DFT results

isolated Ru adatom on Cu(111) with 25% Co in the top layer by transition-state theory on PBEsol (remark: not checked against measurements; a lower site may have been missed; the added element's arrangement is assumed; the prefactor is assumed, and may be tenfold off) => surface exchange rate per path for the adatom at 25 °C 2.7e-09 s⁻¹, surface exchange rate per path for the adatom at 100 °C 4e-05 s⁻¹, surface exchange rate per path for the adatom at 250 °C 2.2 s⁻¹, surface exchange rate per path for the adatom at 400 °C 950 s⁻¹
single Mo adatom on the Mo_0.75Co_0.25 surface alloy on Mo(110) (alloyed in the top layer only) by transition-state theory on PBEsol (remark: not checked against measurements; the added element's arrangement is assumed; the prefactor is assumed, and may be tenfold off) => surface exchange rate per path for the adatom at 25 °C 0.057 s⁻¹, surface exchange rate per path for the adatom at 100 °C 32 s⁻¹, surface exchange rate per path for the adatom at 250 °C 45000 s⁻¹, surface exchange rate per path for the adatom at 400 °C 2.5e+06 s⁻¹